First-principles data

Formula  Space group  Method  Magnitude of the spin contribution to the iron magnetic moment in the presence of SOC [Bohr magnetons]
Pt15PdFe4  P4/mmm, No. 123  r2SCAN  3.57